| compound | symmetry | case | method | remark | result |
|---|---|---|---|---|---|
| amorphous solid Cu$_{65}$Si$_{35}$ | - | melt-quenched | PBEsol | a learned potential made the glass | typical spacing between each silicon atom and the closest other silicon atom 2.50 Å; typical Si-to-nearest-Cu distance 2.36 Å; typical spacing between each copper atom and the closest other copper atom 2.47 Å |
| decomposition of surface-bound CO to surface-bound carbon and oxygen atoms on aluminum/iridium-terminated IrAl(110) | - | - | RPBE//rev-vdW-DF2 | - | forward barrier E$_{a}$,fwd, referenced to the adsorbed reactant 3.19 eV; TS energy vs. gas-phase reactant 1.34 eV |
| isolated neutral Xe–Hf diatomic system | - | lowest electronic state found, relative to the separate atoms | scalar-relativistic LDA | not checked against measurements | interatomic potential at 0.4 Å 8359.7 eV; interatomic potential at 0.45 Å 5759.5 eV; interatomic potential at 0.5 Å 4102.1 eV; interatomic potential at 0.6 Å 2235.1 eV; interatomic potential at 0.7 Å 1274.0 eV; interatomic potential at 0.8 Å 754.0 eV |
| surface reaction SiN(ads) → N(ads) + Si(ads) on Si-terminated C54-phase TiSi$_{2}$(111) | - | - | harmonic transition-state theory on r2SCAN+rVV10//rev-vdW-DF2 | the same calculation in rev-vdW-DF2 missed its lab check on barriers | log10 of the forward rate constant in s⁻¹ at 200 °C 6.0; log10 of the forward rate constant in s⁻¹ at 300 °C 7.2; log10 of the forward rate constant in s⁻¹ at 400 °C 8.0 |
| the gas-phase dissociative electron attachment e⁻ + WCl → W + Cl⁻ | - | - | CCSD(T)//ωB97X-D3(BJ) | not checked against measurements; a ground state's spin is unsure | thermodynamic threshold (T = 0 K) 0.62 eV |
| CoSi2 | Fm-3m | free-standing 0.44 nm thick (100) film, 3 atomic layers, both faces Si-terminated, 300 K, current along [001] | RPBE on rescaled r2SCAN geometries | not checked against measurements | ballistic conductance divided by width (G$_{b}$/W) 7.54 G₀/nm; ballistic conductance normalised to cross-sectional area 1.30 ×10¹⁵ S/m²; area-normalized ballistic conductance relative to bulk 1.65; (σ/τ)/(σ/τ)_bulk at equal constant τ 1.73 |
| gaseous AlMe3(AsH3)⁺ | - | doublet, cation of: (arsine)trimethylaluminium | ωB97X-D3(BJ) | - | q$_{Hirshfeld}$(Al) 0.51 e; least positive q$_{Hirshfeld}$ on one Me ligand -0.10 e; maximum Hirshfeld charge on a single methyl ligand 0.26 e; Hirshfeld charge on the arsine ligand 0.44 e; Hirshfeld spin population on the Al atom 0.13; min. Hirshfeld spin on one Me ligand 0.05 |
| F-containing amorphous Al$_{2}$O$_{3}$ (restructured, HF uptake of 5.4 molecules nm⁻²) | - | 1.11 nm² cell | r2SCAN+rVV10 | a rebuilt layer, which a real surface needn't reach; one patch of a glass that a learned potential made | pre-modification mean Bader charge, lifted surface O bonded to 2 added H -1.69 e; mean q$_{Bader}$(O) after modification, lifted surface O bonded to 2 added H atoms -1.22 e |
| BPSG (Si$_{28}$B$_{6}$P$_{4}$O$_{75}$ model, Si:B:P = 14:3:2) | - | reaction B-O + H2O → B-OH + H-O of one molecule with one B-O bond, at one 1.37 Å bond picked for a low transition state, with the attacked B bonded to 3 O, and the leaving O to 1 B and 1 Si at an angle of 123° to the bond | rev-vdW-DF2 on r2SCAN+rVV10 geometries | not checked against measurements; the glass is a bond-switching model | insertion energy of the intact molecule from the gas phase to a site beside the bond in the empty glass -0.54 eV |
| bare Rh(111) | - | surface Rh atom (bonded to 9 Rh, and to In of the adsorbate; level with the adsorbate-free surface's top heavy atom; one of 3 alike) beside reacted InMe3 (split into CH3In (on Rh) and 2 × CH3 (on Rh)), coverage 1.01 per nm² | RPBE ΔSCF on r2SCAN+rVV10 geometries | its lab check passed, but had no case like this; other products may be lower | Rh 3d5/2 binding energy (referenced to the Fermi level, calibrated to one measured line) 306.83 eV; Rh 3d5/2 core-level shift with respect to the substrate line -0.39 eV |
| InGaZnO$_{4}$ with an amorphous structure | - | Ga atom (with a share of the trapped electrons; neighbours O at 1.87, 1.88 and 1.93 Å; nearest metal In at 2.95 Å; 3.69 Å from the defect) at interstitial H (charge -1; as a hydroxyl; nearest metals Ga at 2.2 Å, Ga at 2.5 Å, Ga at 2.7 Å, Zn at 2.8 Å and In at 3.0 Å) | LAK ΔSCF on r2SCAN geometries | not checked against measurements; a learned potential made the glass; metals trap two of the electrons, and in HSE06 such forms are almost never as stable as charge +1; includes a lasting rearrangement of the glass; without the cell's charged background, about 0.2 eV higher per unit of positive charge | ΔE$_{B}$(Ga 2p) with respect to the pristine-film Ga average -0.60 eV |
| α-cristobalite SiO2(101) with 4.9 single silanols per nm² | - | C atom (in C8H21HfN2; bonded to 2 H, N and C; C-N 1.46 Å, C-C 1.53 Å; one of 3 alike) of the adsorbed product of the step O-Hf(NEt2)3* → O-HfH(NEt2)2* + EtN=CHMe (earlier: Hf(NEt2)4 binds at O-H and loses NEt2 as HNEt2), coverage 0.61 per nm² | PBEsol ΔSCF on r2SCAN+rVV10 geometries | not checked against measurements; the product may have lower forms | core-level C 1s binding-energy shift (relative to C bonded to 2 H, N and C in gaseous Hf(NEt2)4) -0.05 eV |
| splitting of the germanium model compound GeHF$_{2}$-GeH$_{3}$ at the Ge-Ge bond by the HF$_{2}$⁻ anion in water | - | 3 further explicit waters, etchant at 1 mol/L, associative path | ωB97M-V/C-PCM//B3LYP-D4 | this method missed its lab check; no saddle was found, so a constrained structure stands in for it | free energy of TS1 (Ge–F formation with H transfer) relative to the isolated reactants at 25 °C 33.5 kJ mol⁻¹ |
| F-terminated m-HfO$_{2}$($\bar{1}$11) (18.3 F nm⁻²) | - | top Hf atom (originally bonded to already come out onto the surface, 6.3 Å from its site, and has 6 F) carrying 4 HCOO (the surface has 4 F fewer), in a rebuilt form of the surface, 1.31 nm² cell | r2SCAN+rVV10 | the surface has many rebuilt forms, and lower ones may exist; the surface is metastable, as it has a lower form | Hf Bader charge 2.85 e; total Bader charge of the ligands -2.72 e; outward atomic displacement of Hf 0.37 Å; shortest Hf–surface bond length 2.13 Å; residual coordination number of the Hf atom to the surface 1 |
| reaction Ni(dmap)2* → Ni(CH3N(CH2)CH2CH(CH3)O)(dmap)* + H* on Ni-terminated δ-Ni2Si(100) (axes b < a < c) | - | dmap: 1-dimethylamino-2-propoxide | rev-vdW-DF2 | - | TS C···H distance (bond cleavage) 1.58 Å; modulus of the imaginary harmonic frequency of the transition structure on a rigid slab 729 1/cm; q$_{ads}$(TS), net Bader charge -0.20 e; ΔZPE‡ (forward) -0.17 eV |
| the reaction Al(CH3)F* → Al(CH3)* + F* on Ru(0001) | - | - | RPBE//rev-vdW-DF2 | - | forward barrier E$_{a}$,fwd, referenced to the adsorbed reactant 0.92 eV |
| Si | - | boron–gallium complex (B$_{\mathrm{Si}}$–Ga$_{\mathrm{Si}}$), charge 0, C3v symmetry, local vibrational mode: the only one, 2-fold degenerate | r²SCAN | the structure may be metastable in r2SCAN; the ground state's spin is unsure; the structure changed as it relaxed; a nearby empty level may soften the modes too much | harmonic frequency 647 1/cm; harmonic frequency calculated in the 64-atom host supercell with one k-point 649 1/cm |
| aqueous cleavage of the Si-O bond of Si(CH3)(OH)2-OSiH3 (a cluster model of a low-k organosilicate) by HF with acetic acid | - | 3 further explicit waters, etchant at 1 mol/L, its parts already together, associative path | B3LYP-D4/C-PCM | this method missed its lab check | increase in Gibbs energy at 25 °C across the pair of points setting the barrier in ωB97M-V 58.7 kJ mol⁻¹ |
| B3-type Ga$_{0.75}$Sc$_{0.25}$N with Y at 16.7% cation-site occupancy | - | stress-free, one quasi-random Ga28Sc12Y8N48 cell | r2SCAN+rVV10 | - | effective CN of N 3.8; mean bond distance of N to its bonded neighbours 2.023 Å |
| transfer of the acetylacetonate ligand from adsorbed Al(N(CH$_{3}$)$_{2}$)2(acac) to the Al/Sc-terminated Al$_{3}$Sc(111) surface to leave adsorbed Al(N(CH$_{3}$)$_{2}$)2 | - | acac: acetylacetonate | harmonic transition-state theory on rev-vdW-DF2 | this method missed its lab check on barriers; DFT didn't follow the whole path | log10 of the forward rate constant in s⁻¹ at 200 °C 4.5; log10 of the forward rate constant in s⁻¹ at 300 °C 6.0; log10 of the forward rate constant in s⁻¹ at 400 °C 7.1; log10(k$_{rev}$/s⁻¹) at 300 °C, per site at unit coverages 4.4; log10 of the reactive sticking probability at 300 °C 0.0 |
| ZrO2 | Pca21 | P on O's site, on the 4a site with 3 Zr + 1 O neighbours at a mean 2.23 Å | HSE06 | a further charge may be stable; not checked against measurements | highest stable charge state 5 e; lowest thermodynamically stable charge state -1 e |
| the gas-phase dissociative electron attachment e⁻ + CF2Cl → CF2⁻ + Cl | - | - | B2GP-PLYP-D3(BJ)//ωB97X-D3(BJ) | not checked against measurements | thermodynamic threshold (T = 0 K) 1.85 eV |
| anatase TiO$_{2}$ co-doped with 1 P on Ti and 1 N on O sites per 8 formula units | - | lowest arrangement found, stress-free, space group P1, the ideal anatase cell's axes a ≤ b | PBEsol | not checked against measurements; includes local shifts around the defects | average polar shift of Ti in the a direction 0.068 Å; average polar displacement of Ti along b 0.011 Å; average polar shift of Ti in the c direction 0.044 Å |
| ZrO(OH)$_{2}$ → Zr(OH)$_{2}$ + O (gas phase) | - | - | B2GP-PLYP-D3(BJ)//ωB97X-D3(BJ) | not checked against measurements; a ground state's spin is unsure | BDE at 0 K 7.59 eV |
| 5-layer stack of BN in Ab Ba Ab Ba Ab stacking | - | sites lettered from the bottom, anions in capitals | optB86b-vdW | not checked against measurements | lattice constant set equal to that of the freestanding monolayer 2.510 Å; interlayer binding energy per van der Waals gap 25.38 meV Å⁻²; electrostatic potential difference (vacuum above minus vacuum below) 0.0 mV; out-of-plane 2D polarization (positive upward) 0.000 pC/m |
| Ti$_{3}$SiC$_{2}$ | P6$_{3}$/mmc, No. 194 | ruthenium atom occupying a carbon lattice site (Ru$_{\mathrm{C}}$) | r²SCAN | not checked against measurements | defect formation energy of dissolved Ru, carbon chemical potential from diamond, Ru from its bulk 5.66 eV |
| Co adatom on a freestanding 2H-WS$_{2}$ monolayer | - | - | HSE06 | not checked against measurements | binding energy of the free neutral atom to the sheet (positive if bound) 0.77 eV |
| tetragonal SrTiO3 | I4/mcm | vacancy of O next to a vacancy of Sr, charge +1, spin 1/2, on the O site with 4 Sr and 2 Ti at a mean 2.49 Å, about C1 symmetry, nucleus: Sr with 11 O at 2.58 to 2.82 Å, 2.58 Å from the atom with the most spin | PBEsol on HSE06 geometries | this charge is never the stable one; some of the distortion may be the host's own | electric quadrupole coupling constant of strontium-87 -24.3 MHz; Voronoi spin population of the atom -0.001 electrons |
| amorphous mixed oxide of indium, gallium and zinc in the atomic proportions 3:1:2 | - | O atom (bonded to 2 In and 1 Ga; 3.78 Å from the defect) at interstitial H (charge -1; as H on metal; nearest metals In at 1.8 Å, Ga at 2.2 Å, Zn at 2.3 Å, In at 3.1 Å and In at 3.3 Å) | r²SCAN | not checked against measurements; a learned potential made the glass; usually not the lowest form at this charge; without the cell's charged background, about 0.2 eV higher per unit of positive charge; with the core hole its sign may differ | initial-state ΔBE(O 1s) vs. the O mean in the defect-free film -0.44 eV; O 1s binding energy shift without final-state effects, relative to the same atom in the absence of the defect -0.15 eV |
| Pb2ZrTiO6 | R3m | interstitial As | r²SCAN | the guest may have taken a host atom's site | nearest-neighbour As–Ti distance, charge state -3 2.43 Å |
| monoclinic HfO2 | P21/c | Se on O's site, in its lowest form at each charge | HSE06 | not checked against measurements | V$_{rel}$ (q = -1, E$_{F}$ = VBM) 9.2 Å3; relaxation volume in charge state -1 with the Fermi level at the conduction band minimum 9.1 Å3 |
| gaseous CaBr2⁻ | - | doublet, anion of: calcium dibromide | ωB97X-D3(BJ) | - | q$_{Hirshfeld}$(Ca) 0.01 e; net charge on each Br atom from Hirshfeld population analysis -0.50 e; Hirshfeld spin population on the Ca atom 0.95; integrated spin density on each Br atom (Hirshfeld partitioning) 0.03 |